DFT results

MACE-MPA-0 (machine-learned potential) run on Ti3Mn5In [Imm2, orthorhombic] (remark: doubtful: the cell and its end members may not have kept one structure) finished: Ti8In–Mn8In mixing energy (I4/mmm endmembers as reference) = -124.4 meV per atom